[r²SCAN] tetragonal Zr5Co2Ir [I4/mcm, tetragonal]: electric field gradient V_zz at Ir = -6.90 ×10²¹ V/m², electric field gradient asymmetry η at the iridium nucleus = 0.00
[r²SCAN] Ti4Mo3Pt [Pmmm]: electric field gradient V_zz at Pt = 26.9 ×10²¹ V/m², electric field gradient asymmetry η at the platinum nucleus = 0.20
[HSE06+SOC] orthorhombic Ba2Sn [Pnma, orthorhombic], electrons: peak τ-scaled power factor σS²/τ at 900 K under the constraint abs(S) ≥ 100 μV K⁻¹ = 21 ×10¹⁰ W/(m K² s)
[r2SCAN+rVV10] Tl2MgPaSe4 [P2/m]: occupation n_4p per Se atom = 4.6, band center ε_4p − E_VBM of occupied Se states = -3.11 eV
[r²SCAN] cubic Co21Sn2B6 [Fm-3m, cubic], neutral V(Sn) defect, μ_Sn at the Sn-rich limit (remark: ends as Co on Sn's site, 4.5 Å from a vacancy of Co): Δμ_tot = 0.5 μ_B
[r2SCAN+U+rVV10] triclinic RbCuAuCl6 [P1, triclinic]: electric field gradient V_zz at Au = 3.24 ×10²¹ V/m², electric field gradient asymmetry η at the gold nucleus = 0.51, magnitude of the Au quadrupole coupling constant = 42.9 MHz, max. NQR freq. (Au) = 22.4 MHz
[r²SCAN] tetragonal Ba2Pd3AuGa4 [P-4m2, tetragonal]: electric field gradient V_zz at Au = 20.8 ×10²¹ V/m², electric field gradient asymmetry η at the gold nucleus = 0.00
[r²SCAN] rhombohedral BaMgPdAu [R3m, rhombohedral]: electric field gradient V_zz at Au = 20.7 ×10²¹ V/m², electric field gradient asymmetry η at the gold nucleus = 0.00, magnitude of the Au quadrupole coupling constant = 273 MHz, max. NQR freq. (Au) = 137 MHz